Computed values

Q: What does PET-MAD-S 1.6 (machine-learned potential) give for Hg3SSe2 [#157]?
A: The formation energy from the elements is -0.2 eV atom⁻¹.